Calculations on Se on O's site in monoclinic HfO2 (P21/c) (on the O site with 3 Hf neighbours at a mean 2.08 Å, net spin 0 μB at charge +6 and 1 μB at charge +5, in a metastable form at charge +5) with hybrid DFT (HSE06) (remark: it has rearranged away from the named sites; one charge is never the lowest (negative U); an unsure charge correction; such values missed their lab check) yield a relaxation energy (charge +6, from the geometry of charge +5) of 2.13 eV, a Huang Rhys factor (charge +6, from the geometry of charge +5) of 43, an effective phonon energy (charge +6, along the +6/+5 configuration coordinate) of 47 meV, a relaxation energy (charge +5, from the geometry of charge +6) of 1.47 eV, a Huang Rhys factor (charge +5, from the geometry of charge +6) of 57 and an effective phonon energy (charge +5, along the +6/+5 configuration coordinate) of 22 meV.